Al2PAs (Pmn21), (110) surface, 10.2 Å film by GGA-PBE (remark: doubtful: it includes the strain energy of another functional's geometry) → surface energy 0.75 J/m²